Computed values

rev-vdW-DF2 gives CHCHCH adsorbed on the Si-terminated CoSi2(111) surface precovered with 16.1 Si atoms/nm² (1.12 nm² of surface per periodic cell) a shortest bond from adsorbate C to surface Si of 1.84 Å, a C-H bond length within the adsorbate of 1.10 Å and a C-C bond length within the adsorbate of 1.40 Å.
rev-vdW-DF2 gives CHOH adsorbed on Sc/Si-terminated ScSi(010) (axes c < a < b) a shortest bond from adsorbate C to surface Si of 2.15 Å, a shortest bond from adsorbate C to surface Sc of 2.30 Å, a shortest bond from adsorbate O to surface Sc of 2.17 Å, a C-H bond length within the adsorbate of 1.10 Å, a C-O bond length within the adsorbate of 1.52 Å and a O-H bond length within the adsorbate of 0.99 Å.